{"formula": "HfMn6Sn6", "sg": "P6/mmm", "case": "-0.75% biaxial strain in the (0001) plane", "xc": "PET-OMat-S (machine-learned potential)", "E(ε) − E(0) [meV atom⁻¹]": 1.438, "average in-plane stress (tensile positive) [GPa]": -1.780}
{"formula": "MgSiO3", "sg": "C2/m", "case": "+1.5% biaxial strain in the (100) plane", "xc": "rigid-ion Morse (force field)", "E(ε) − E(0) [meV atom⁻¹]": 4.125, "average in-plane stress (tensile positive) [GPa]": 4.291}
{"formula": "As2 In5 P1 Sb2", "sg": "R3m", "case": "+2% biaxial strain parallel to (0001)", "xc": "LDA", "E(ε) − E(0) [meV atom⁻¹]": 7.733, "average in-plane stress (tensile positive) [GPa]": 2.020}
{"formula": "Ge1 N8 Si4 Zr1", "sg": "I-4", "case": "-0.8% biaxial strain parallel to (001)", "xc": "MACE-MPA-0 (machine-learned potential)", "E(ε) − E(0) [meV atom⁻¹]": 0.651, "average in-plane stress (tensile positive) [GPa]": -1.224}
{"formula": "NaCuSe", "sg": "P4/nmm", "case": "+1.6% biaxial strain in the (110) plane", "xc": "PET-MAD-S 1.6+D3(BJ) (machine-learned potential)", "E(ε) − E(0) [meV atom⁻¹]": 2.246, "average in-plane stress (tensile positive) [GPa]": 1.205}
{"formula": "Al3 Ga2 N6 Y1", "sg": "P3m1", "case": "+1% biaxial strain parallel to (11-20)", "xc": "PBE", "E(ε) − E(0) [meV atom⁻¹]": 2.427, "average in-plane stress (tensile positive) [GPa]": 3.294}
{"formula": "ordered Ge0.75Si0.25", "sg": "R-3m", "case": "under biaxial strain of +3% in the (0001) plane, other dimensions fixed", "xc": "PBEsol", "E(ε) − E(0) [meV atom⁻¹]": 21.21, "average in-plane stress (tensile positive) [GPa]": 4.920}
{"formula": "CaF2-type CoSi2", "case": "under biaxial strain of +2.4% in the (001) plane, other dimensions fixed", "xc": "GFN1-xTB (tight binding)", "E(ε) − E(0) [meV atom⁻¹]": 16.86, "average in-plane stress (tensile positive) [GPa]": 7.547}
{"formula": "ordered ZnS0.5Se0.5", "sg": "P3m1", "case": "ε_[11-20] = +4.5%, uniaxial", "xc": "Stillinger-Weber (force field)", "E(ε) − E(0) [meV atom⁻¹]": 11.32, "σ_uniaxial (tensile > 0) [GPa]": 3.922}
{"formula": "C8 Ta7 Ti1", "sg": "Pmmm", "case": "under biaxial strain of +1.6% in the (001) plane, other dimensions fixed", "xc": "PET-OMat-S (machine-learned potential)", "E(ε) − E(0) [meV atom⁻¹]": 12.37, "average in-plane stress (tensile positive) [GPa]": 10.69}
{"formula": "InGa2AlO6", "sg": "Cm", "case": "-0.8% biaxial strain in the (001) plane", "xc": "MACE-MPA-0 (machine-learned potential)", "E(ε) − E(0) [meV atom⁻¹]": 1.321, "average in-plane stress (tensile positive) [GPa]": -2.302}
{"formula": "Al1 Ga2 O6 Sc1", "sg": "R3", "case": "ε_[0001] = -2.4%, uniaxial", "xc": "PBEsol", "E(ε) − E(0) [meV atom⁻¹]": 4.782, "σ_uniaxial (tensile > 0) [GPa]": -6.172}